Task: estimate the DD-r²SCANH with spin-orbit coupling result for hexagonal CsYO2 (space group P6_3/mmc).
Answer: offset of the lowest direct gap above the band gap computed with DD-r²SCANH 0.29 eV

Task: estimate the DD-r²SCANH with spin-orbit coupling result for CuGaSiTe4 (space group I-4).
Answer: offset of the lowest direct gap above the band gap computed with DD-r²SCANH 0.46 eV

Q: What does DD-r²SCANH give for K2NiF4-type Ca2SiO4?
A: The offset of the lowest direct gap above the band gap computed with DD-r²SCANH is 0.83 eV.

Task: estimate the DD-r²SCANH with spin-orbit coupling result for trigonal ZnHfN2 (space group P3m1).
Answer: offset of the lowest direct gap above the band gap computed with DD-r²SCANH 0.37 eV